[DFT-PBEsol] AlZn₄Pt₂Si(112̄0) surface [P6̄m2], film thickness 6.3 Å: vacuum work function = 4.77 eV
[DFT (LDA)] Cu₅Ag(110) surface [P4/mmm], film thickness 7.5 Å: vacuum work function = 4.62 eV
[HLE17] TiHfN₂(001) surface [I4₁/amd], film thickness 8.7 Å (remark: doubtful: the run may have ended in a false, metastable or unconverged electronic or spin state): vacuum work function = 3.16 eV
[r2SCAN+rVV10] Ca2MnBiO6 [C2/m], (010) surface, 11.1 Å film (remark: not the ground state): vacuum work function = 5.06 eV
[DFT (r2SCAN)] Pt₂GeBi(010) surface [Pbcm], film thickness 10.9 Å: vacuum work function = 4.45 eV
[DFT (LDA)] Zn₃Ir₂Ca₃(001) surface [Cmcm], film thickness 7.4 Å: vacuum work function = 3.53 eV
[hybrid DFT (HSE06)] ScLa₂Ge₂, (100)-oriented film, roughly 8 angstroms thick, using the ordered phase's crystallographic axes, outermost lanthanum atoms replaced by yttrium: vacuum work function = 2.96 eV
[SCAN+rVV10] YAsS(010) surface [Pnma], film thickness 5.7 Å: vacuum work function = 4.76 eV
[v2-sregTM] AgCaGe₂, (010)-oriented film, roughly 8 angstroms thick, using the ordered phase's crystallographic axes, outermost silver atoms replaced by gold: vacuum work function = 4.08 eV
[mTASK] Mo₅W₄Nb(101) surface [P4/mmm], film thickness 9.3 Å: vacuum work function = 3.00 eV
[rVV10] manganese ditelluride [P3̄m1], isolated sheet, 2L: vacuum work function = 4.81 eV
[mTASK] ZnZrSc₂, (110)-oriented film, roughly 9 angstroms thick, using the ordered phase's crystallographic axes, outermost scandium atoms replaced by yttrium: vacuum work function = 2.92 eV
[WC] Zr₃Hf₂C₅(100) surface [C2/m], film thickness 9.5 Å: vacuum work function = 3.58 eV
[r2SCAN+SOC] CaLa4Au5 [P4/mmm], (110) surface, 10.4 Å film: vacuum work function = 2.80 eV
[DFT-PBEsol] AlAuNiZr(101̄0) surface [P3̄m1], film thickness 7.4 Å: vacuum work function = 4.07 eV
[hybrid DFT (HSE06)] InPd₂Th₂(100) surface [P4/mbm], film thickness 3.9 Å: vacuum work function = 3.19 eV
[DFT (r2SCAN)] SnIn(112̄0) surface [P6̄m2], film thickness 4.9 Å (remark: doubtful: the cells may differ in a second way, such as a distortion that only some of them made, so their differences needn't come from the stated change): vacuum work function = 4.03 eV
[WC] La2NiAgZn [P21/m], (001) surface, 20.7 Å film: vacuum work function = 2.42 eV
[hybrid DFT (HSE06)] ZnHf₂Si(010) surface [P2₁/m], film thickness 9.2 Å: vacuum work function = 4.01 eV
[hybrid DFT (HSE06)] PtMg₂Sr(112̄0) surface [R3m], film thickness 13.8 Å: vacuum work function = 3.06 eV
[DFT (LDA)] Ga₄Ca₃Si₂(110) surface [C2/m], film thickness 7.8 Å: vacuum work function = 4.15 eV
[BEEF-vdW] Ca3Mg2Ga4 [C2/m], (110) surface, 12.4 Å film: vacuum work function = 3.42 eV
[HISS] ZnPtBa(112̄0) surface [P6̄m2], film thickness 8.8 Å: vacuum work function = 2.72 eV
[DFT-PBEsol] PdIr₂Ti₃(101) surface [P4/mmm], film thickness 11.1 Å: vacuum work function = 4.24 eV
[r2SCAN+D4] elemental phosphorus, Te_P in a sheet, substituted fraction x = 1/48 (remark: doubtful): vacuum work function = 4.44 eV
[DFT-PBEsol] ZnSnSbBi, (112̄0)-oriented film, slab thickness of about 9 Å, surface indexed in the ordered cell: vacuum work function = 4.37 eV
[DFT (r2SCAN)] UMn4P2 [P42/mnm], (100) surface, 3.5 Å film (remark: doubtful): vacuum work function = 4.26 eV
[MS0] Hf₃Se₂ [I4/mmm], isolated sheet, 1 monolayer (remark: doubtful): vacuum work function = 3.85 eV
[DFT (r2SCAN)] RhIrW(010) surface [P2₁/m], film thickness 6.5 Å: vacuum work function = 5.01 eV
[DFT (LDA)] Al₂ZnNi₂(0001) surface [P3̄m1], film thickness 14.6 Å: vacuum work function = 4.32 eV
[DFT-PBEsol] Pt2Pd5 [C2/m], (001) surface, 18.2 Å film: vacuum work function = 4.88 eV
[hybrid DFT (HSE06)] MoIr2 [I41/amd], (001) surface, 5.8 Å film: vacuum work function = 5.01 eV